r²SCAN run on Hf4Cd4InB6 in P3m1 finished: density = 10.21 g/cm³, cohesive energy = 5.27 eV/atom, states at Fermi level = 0.203 per eV per atom